## WCo (Pmma), +1.5% biaxial strain in the (001) plane
PET-MAD-S 1.6 (machine-learned potential) results
remark: without LO-TO splitting
highest phonon wavenumber at q = 0 (without LO–TO splitting): 273 cm^-1

## WMo2Pt (Ama2)
PBEsol results
remark: without LO-TO splitting
highest phonon wavenumber at q = 0 (without LO–TO splitting): 271 cm^-1

## Ti2W (I4/mmm), +1.5% biaxial strain in the (001) plane
PBEsol results
remark: without LO-TO splitting
highest phonon wavenumber at q = 0 (without LO–TO splitting): 282 cm^-1

## BaSbAs (P3m1)
PBEsol results
remark: without LO-TO splitting
highest phonon wavenumber at q = 0 (without LO–TO splitting): 114 cm^-1

## bismuthinite (Bi2S3) (Pnma), -2.4% [001] uniaxial strain
rVV10 results
remark: without LO-TO splitting
highest phonon wavenumber at q = 0 (without LO–TO splitting): 279 cm^-1

## BiSbTe2Br2 (Pm), using the BiSbTe2I2 cell parameters
r²SCAN+D3(BJ) results
remark: without LO-TO splitting
highest phonon wavenumber at q = 0 (without LO–TO splitting): 173 cm^-1

## Ca3Se2Te (P-3m1), at 1 GPa
r2SCAN results
remark: without LO-TO splitting
highest phonon wavenumber at q = 0 (without LO–TO splitting): 252 cm^-1

## PbCdSn2Se4 (C2/m), +3% biaxial strain in the (010) plane
PET-OMat-S (machine-learned potential) results
remark: without LO-TO splitting
highest phonon wavenumber at q = 0 (without LO–TO splitting): 137 cm^-1

## ordered In0.5Ga0.5Te (P3m1), (0001)-plane biaxial strain: -1.2%
rVV10 results
remark: without LO-TO splitting
highest phonon wavenumber at q = 0 (without LO–TO splitting): 232 cm^-1

## PdNiGe (P4/nmm), (110)-plane biaxial strain: -1.5%
HSE06 results
remark: without LO-TO splitting
highest phonon wavenumber at q = 0 (without LO–TO splitting): 319 cm^-1

## BaCuZnSn (R3m), using the BaCuZnAl cell parameters
PBEsol results
remark: without LO-TO splitting
highest phonon wavenumber at q = 0 (without LO–TO splitting): 235 cm^-1

## In5AlAs3Bi3 (P3m1), -3% [11-20] uniaxial strain
r2SCAN results
remark: doubtful: differences from other cells or methods may come from unequal k-meshes, smearings or other settings; without LO-TO splitting
highest phonon wavenumber at q = 0 (without LO–TO splitting): 344 cm^-1

## RbBrF2 (P63/mmc), +1% biaxial strain in the (0001) plane
HSE06 results
remark: without LO-TO splitting
highest phonon wavenumber at q = 0 (without LO–TO splitting): 512 cm^-1

## Ba3O2Te (P-3m1)
PBEsol results
remark: without LO-TO splitting
highest phonon wavenumber at q = 0 (without LO–TO splitting): 328 cm^-1

## Nb2Cr3Co (R-3m)
HSE06 results
remark: without LO-TO splitting
highest phonon wavenumber at q = 0 (without LO–TO splitting): 365 cm^-1

## CoPd3 (P4/mmm), (001)-plane biaxial strain: -2%
CHGNet 0.3.0 (machine-learned potential) results
remark: without LO-TO splitting
highest phonon wavenumber at q = 0 (without LO–TO splitting): 157 cm^-1